DFT results

Task: estimate the r2SCAN meta-GGA result for tetragonal PaPdGa$_4$Sn [P4/mmm].
Answer: E$_{form}$ -0.4 eV per atom

Task: estimate the GW (G0W0@r2SCAN) result for orthorhombic NaNd$_3$Al$_2$O$_8$ [Amm2] (remark: 4f levels left out).
Answer: calculated band gap 5.4 eV

Task: estimate the r2SCAN meta-GGA result for a (0 1 0)-oriented surface of monoclinic Nb$_7$As$_2$S$_{14}$ [P2$_1$].
Answer: adsorption energy of intact NH$_3$ (r²SCAN) -0.40 eV

Task: estimate the r2SCAN+rVV10 result for a neutral germanium vacancy in tetragonal SnGe$_2$As$_4$ [I-4].
Answer: net magnetic moment of the vacancy supercell relative to the pristine supercell 0.00 μB